compound  symmetry  system  method  remark  result
ordered Ga0.5Al0.5Sb  P-4m2  Cl at an interstitial site (Cl_i), ordered alloy  DD-RSH-CAM  a lower state may be missing; spin-orbit coupling matters here, and is left out; this method missed its lab check  (+/−) defect level above the top of the valence band 0.41 eV; (+/−) defect level below the bottom of the conduction band 0.75 eV
β-silicon nitride  -  complex formed by a missing N atom and a Ti-on-Si substitution (v_N–Ti_Si), minimum-energy configuration at every charge state  DD-r2SCAN  not checked against measurements  (0/−) defect level above the top of the valence band 3.47 eV; pressure coefficient of ε(0/-1) − EV 11 meV/GPa; pressure coefficient of the depth of the (0/-1) charge transition level below the conduction band edge 3 meV/GPa
Te-substitutional Nb in freestanding ML 2H-MoTe2  -  -  dielectric-dependent range-separated hybrid r2SCAN  such values missed their lab check  (+/0) defect level above the top of the valence band 0.92 eV; (+/0) defect level below the bottom of the conduction band 0.98 eV; (+1/0) charge transition level relative to the vacuum level -4.48 eV; (0/−) defect level above the top of the valence band 1.34 eV; (0/−) defect level below the bottom of the conduction band 0.56 eV; (0/-1) charge transition level relative to the vacuum level -4.06 eV
diamond cubic silicon  -  complex formed by a substitutional Pt impurity and a substitutional As impurity (Pt_Si–As_Si), total magnetic moment 1 μB for q = 0 and 2 μB for q = -1  HISS  the spin is unsure; this method missed its lab check  (0/−) defect level above the top of the valence band 1.18 eV; (0/−) defect level below the bottom of the conduction band 0.24 eV
ordered Hf0.5Zr0.5O2  P2_1  Bi-on-Hf substitution (Bi_Hf), ordered alloy  DD-RSH-CAM  spin-orbit coupling matters here, and is left out; this method missed its lab check  (+/−) defect level above the top of the valence band 2.66 eV; (+/−) defect level below the bottom of the conduction band 4.06 eV
sphalerite zinc selenide  -  H at an interstitial site (H_i), total magnetic moment 0 μB for q = +1 and 1 μB for q = 0  HISS  one charge is never the lowest (negative U); this method missed its lab check  (+/0) defect level above the top of the valence band 2.51 eV; (+/0) defect level below the bottom of the conduction band 0.35 eV
4H-silicon carbide  -  complex formed by a Cl-on-C substitution and an As-on-Si substitution (Cl_C–As_Si), on the hexagonal C and hexagonal Si sites, net moment 1 μB at charge +1 and 0 μB at charge 0  DFT (r2SCAN)  depends on the cell's size; this method missed its lab check  (+/0) defect level above the top of the valence band 2.12 eV; (+/0) defect level below the bottom of the conduction band 0.48 eV
Rh interstitial in a-La2Si2O7  -  ground-state site in each structural model, averaged over models  DD-PBE0 on r2SCAN geometries  not checked against measurements; a learned potential made the glass  (3+/2+) defect level above the top of the valence band 2.53 eV; (2+/+) defect level above the top of the valence band 3.36 eV; (+/0) defect level above the top of the valence band 4.38 eV; (0/−) defect level above the top of the valence band 4.91 eV
Au adatom on free-standing monolayer WSi2N4  -  -  r2SCAN+rVV10 with spin–orbit coupling  such values missed their lab check  (+/0) defect level above the top of the valence band -0.35 eV; (+/0) defect level below the bottom of the conduction band 2.58 eV; (+1/0) charge transition level relative to the vacuum level -5.57 eV; (0/−) defect level above the top of the valence band 0.91 eV; (0/−) defect level below the bottom of the conduction band 1.32 eV; (0/-1) charge transition level relative to the vacuum level -4.31 eV
ordered PbZr0.5Ti0.5O3  R3m  Li-on-Zr substitution (Li_Zr)  r2SCAN with HSE06 band edges  the host's gap is unsure; the carriers probably lie mostly on the host's atoms  (−/3−) defect level above the top of the valence band 0.55 eV; (−/3−) defect level below the bottom of the conduction band 3.33 eV
Ge_ad on free-standing ML h-BN  -  -  rev-vdW-DF2  such values missed their lab check  (2+/+) defect level above the top of the valence band -1.87 eV; (+2/+1) charge transition level relative to the vacuum level -7.85 eV; (+/0) defect level above the top of the valence band 0.58 eV; (+1/0) charge transition level relative to the vacuum level -5.39 eV; (0/−) defect level above the top of the valence band 4.18 eV; (0/-1) charge transition level relative to the vacuum level -1.80 eV
wurtzite aluminum nitride  P6_3mc  Co-on-Al substitution (Co_Al), total magnetic moment 5 μB for q = +1 and 4 μB for q = 0  DFT (r2SCAN)  this method missed its lab check  (+/0) defect level above the top of the valence band 0.55 eV; (+/0) defect level below the bottom of the conduction band 4.35 eV